Simulation summary

ZnRh<sub>2</sub>In (space group Fm-3m), lattice parameters set to FeRh<sub>2</sub>In values; r²SCAN; lowest optical-branch frequency at the BZ center (negative for an imaginary mode) 170.4 cm⁻¹
Ag2NiAl3 (space group P4/mmm); SevenNet-0 (machine-learned potential) (remark: doubtful: it relaxed to a cell whose proportions differ from the given one's by over 8%); heat of formation -0.31 eV atom⁻¹
1T-SnSe<sub>2</sub>, under uniaxial strain of +2.25% in the [1-100] direction; HSE06+D3(BJ); calculated E<sub>g</sub> (direct) 1.681 eV; vs measured: unstrained SnSe2 (CdI2 type (C6), P-3m1): smallest direct gap = 1.62 eV (direct transition, optical absorption)
Y<sub>3</sub>PdZn<sub>2</sub> (space group P4/mmm); MACE-MPA-0 (machine-learned potential) (remark: without LO-TO splitting); top zone-centre optical mode 132 cm⁻¹